DFT results

MgPtIn4 (I4/mcm), Co substituting for Pt, 1 in 4 | DFT (r2SCAN) | density of states within about 0.4 eV of the Fermi energy 0.449 states/eV per atom
Sr2MnTe2F2 (P-4m2), Cr at the Mn position, 1 of 4 replaced | DFT (r2SCAN) | total spin moment per cell 1 μ_B | maximum spin magnetic moment on a single atom 4.419 μ_B
AsP3 (R3m), Se at the As position, 1 of 16 replaced | r²SCAN+D3(BJ) | density of states within about 0.4 eV of the Fermi energy 0.184 states/eV per atom
Pd2AgCu9Sn4 (Pm), Au at the Cu position (site 3 of 9), 1 of 18 replaced | SG4 | density of states within about 0.4 eV of the Fermi energy 0.306 states/eV per atom
Ba2ScAsO6 (Fm-3m), Sn at the As position, 1 of 4 replaced | DFT (PBEsol) | calculated maximum gap around the Fermi energy 2.914 eV | calculated E_LUMO − E_HOMO 0.000 eV
HfSTe (P3m1) | r²SCAN+D3(BJ) | ΔEf -1.42 eV per atom
Sr3SiO5 (tristrontium silicate) (P4/ncc), Bi at the Sr position (6-fold site), 1 of 12 replaced | DD-RSH-CAM | calculated E_LUMO − E_HOMO 3.170 eV | total spin moment per cell 1 μ_B | maximum spin magnetic moment on a single atom 0.222 μ_B
TaIr, film, in (101) orientation,, ~11 Å thick ({210} of the parent cubic lattice), outermost Ir replaced by Pd | DFT (r2SCAN) | vacuum work function 4.55 eV
Ni2Si3 (P63/mmc), Al at the Ni position, 1 of 12 replaced | vdW-DF2 | density of states within about 0.4 eV of the Fermi energy 0.280 states/eV per atom
Sc4ZrN5 (010) (Immm), 4.5-Å-thick slab | HSE12s | vacuum work function 2.15 eV
TiPd4Al3 (11-20) (R-3m), 6.5-Å-thick slab | DFT (r2SCAN) | vacuum work function 4.60 eV
BiVO4 (C2), (100) surface, 12.6 Å film | hybrid DFT (HSE06) | calculated electronic band gap 4.36 eV